{"compound": "MnIr5Ta2", "space_group": "Amm2", "method": "PET-OMat-S (machine-learned potential)", "cell volume per atom [Å^3/atom]": 14.9}